DFT results

1. a shorted capacitor of polar (Pca21) HfO2 (001) between LaO-ended LaNiO3(001) electrodes, 8 cation planes thick, cubic perovskite LaNiO3 strained to fit the film, abrupt single-domain model, polarization counted from cubic fluorite, at the interface that the polarization points toward: r²SCAN+rVV10 (remark: not checked against measurements; the electrode is strained by up to 6.6%; an electrode reconstructed) areal density of contacts from the film's Hf to the electrode's La 30.6 per nm², shortest length of contacts from the film's Hf to the electrode's La 3.60 Å, mean length of contacts from the film's Hf to the electrode's La 3.66 Å